{"compound": "amorphous Ga-Zn-O with Ga:Zn = 1:1", "system": "O atom (bonded to 2 Ga and 1 Zn; 3.20 Å from the defect) at interstitial H (charge -1; as a hydroxyl; nearest metals Zn at 2.3 Å, Zn at 2.4 Å, Ga at 2.6 Å, Zn at 2.9 Å and Ga at 2.9 Å)", "method": "r2SCAN", "remark": "not checked against measurements; a learned potential made the glass; metals trap two of the electrons; includes a lasting rearrangement of the glass; without the cell's charged background, about 0.2 eV higher per unit of positive charge; with the core hole its sign may differ", "ΔEB(O 1s, initial state) with respect to the pristine-film O average [eV]": 0.40, "initial-state oxygen 1s core-electron binding energy minus that of the same atom without the defect [eV]": 0.25}